r2SCAN run on Mg2LaGe2 in I4/mmm, no. 139 finished: C_abs/V of a small sphere in water (400–700 nm) = 15 μm²/μm³, C_abs/V of a small sphere in water (700–1350 nm) = 5.1 μm²/μm³
r2SCAN run on Al3PdLa2 in P6_3/mmc, no. 194 finished: elastic constant C11 = 122 GPa, elastic constant C12 = 42.0 GPa, elastic constant C13 = 63.0 GPa, elastic constant C33 = 129 GPa, elastic constant C44 = 44.7 GPa
r²SCAN+rVV10 shifted to the HSE06 gap run on RaNa2Cl4 in Cmcm, no. 63 finished: refractive index extrapolated to infinite wavelength = 1.68, high-frequency dielectric constant = 2.81, 589 nm refractive index = 1.70, long-wavelength Δn = 0.023, birefringence value (Δn) at λ = 589 nm = 0.024, Abbe coefficient = 47
HSE06 run on ZrTh3Sr4N8 in R-3m, no. 166 finished: calculated band gap Eg = 1.44 eV
r²SCAN+rVV10 run on SnAuTlTe2 in P2/c, no. 13 finished: distance between the nearest gold and tellurium atoms = 2.65 Å, distance between the nearest gold and tin atoms = 2.76 Å, distance between the nearest thallium and tellurium atoms = 3.38 Å
r²SCAN+U run on Mn7Si3O14 in P2_1, no. 4 finished: effective mass of electrons along the crystallographic b axis = 14 m_0
r2SCAN run on SnGaAuPdBa in P4/nmm, no. 129 finished: DOS at the Fermi level (SOC included) = 0.50 per eV per atom
r2SCAN run on V3MnSe6 in R3, no. 146 finished: elastic constant C15 = 3.0 GPa